When a Zn atom (bonded to 4 O; 3.52 Å from the defect) at an O vacancy holding one H (charge -1; as H on metal; the missing O was bonded to 3 In and 1 Zn; nearest metals In at 1.7 Å, In at 2.3 Å, In at 2.5 Å, In at 2.5 Å and Zn at 3.5 Å) in amorphous In-Zn oxide (In:Zn = 1:1) is calculated with HSE06 on r²SCAN geometries (remark: such values missed their lab check; a learned potential made the glass; it may ionize in a larger cell; metals trap two of the electrons, and in HSE06 such forms are almost never as stable as charge +1), the ⁶⁷Zn quadrupole coupling constant (C_Q) is 24.8 MHz. When the ligand transfer F* + Si(CH3)4 → CH3* + SiF(CH3)3, which hands CH3 to a top Si atom (originally bonded to 3 O and 1 F) on a-SiO2 surface, F surface density 4.1 nm⁻² (cell area 1.45 nm²) is calculated with RPBE//r²SCAN+rVV10 (remark: r2SCAN+rVV10 missed its lab check on barriers; one patch of a glass that a learned potential made), the Ea from the adsorbed state is 2.57 eV, the transition state energy with respect to the separated reactants is 3.04 eV, the activation energy of the reverse reaction, measured from the adsorbed products is 1.63 eV and the overall energy barrier, desorption included (largest energy rise from any state to any later state) is 3.04 eV. When a defect pair of F on the O site and F on the O site in MgO [Fm-3m, no. 225] (global-minimum configuration found for each charge state) is calculated with HSE (remark: the pair may not be bound; not checked against measurements), the ε(0/+2) − Ev is 6.00 eV, the dε(+2/0)/dP, referenced to the VBM is 33 meV/GPa and the rate of change with pressure of EC − ET for the (+2/0) level is 32 meV/GPa. When a surface Hf atom (bonded to 6 O, and to N of the adsorbate; 3.2 Å below the adsorbate-free surface's top heavy atom) beside intact adsorbed NMe3 on amorphous HfO2 with 6.7 OH per nm² (coverage 0.84 per nm²) is calculated with r²SCAN+rVV10 (remark: one small patch, and a learned potential made the glass), the shortest Hf-O bond distance is 2.02 angstrom, the maximum bond distance r_max(Hf–O) is 2.27 angstrom and the Hf–N(ads) bond length is 2.56 angstrom. We ran B2GP-PLYP-D3(BJ)//ωB97X-D3(BJ) on the gas-phase dissociative ionization e⁻ + SbH2(tBu) → SbH(tBu) + H⁺ + 2 e⁻ (remark: not checked against measurements) and found that its Eth (thermochemical, 0 K) is 16.30 eV. We ran harmonic transition-state theory on RPBE//rev-vdW-DF2 on the reaction CCCO* → C2* + CO* on Rh(211) and found that its log10 k_fwd (s⁻¹) at 200 °C is 8.1, its log10 k_fwd (s⁻¹) at 300 °C is 9.0, its log10 k_fwd (s⁻¹) at 400 °C is 9.7 and its log10 of the site-normalized backward rate constant in s⁻¹ at unit coverages, 300 °C is 2.2. When Lu/Nb co-substituted ZrO2 (monoclinic, P21/c) with cation fractions of 3.12% and 3.12%, respectively (zero stress, one Zr30LuNbO64 special quasirandom structure (SQS)) is calculated with LDA (remark: not checked against measurements), the ε∞ (mean) is 5.34. When an O atom (bonded to 1 Ga and 2 Zn; 2.59 Å from the defect) at interstitial H (charge -1; as a hydroxyl; nearest metals Ga at 2.3 Å, Zn at 2.6 Å, Ga at 2.7 Å, Zn at 2.9 Å and Zn at 3.3 Å) in In-Ga-Zn oxide (amorphous, 1:3:2 metal atomic ratio) is calculated with r²SCAN (remark: such values missed their lab check; a learned potential made the glass; metals trap two of the electrons, and in HSE06 such forms are almost never as stable as charge +1), the electric quadrupole coupling constant C_Q of the O-17 nucleus is 5.01 MHz and the EFG asymmetry parameter η is 0.79.